First-principles data

compound & symmetry & theory & remark & alloy formation enthalpy from the Cm parent compounds Ge2Si5C5 and Sn2Si5C5 [meV/atom] \\
\hline
SnGeSi5C5 & No. 8 & optB88-vdW & doubtful: it includes the strain energy of another functional's geometry & -24.72 \\